mBJ run on orthorhombic AgMg₂GaSe₂S₂ (#31) (remark: doubtful) finished: hole effective mass (harmonic mean over directions) = 1.195 mₑ
LDA run on InGaS2 (P-3m1) finished: hole effective mass (harmonic mean over directions) = 0.300 mₑ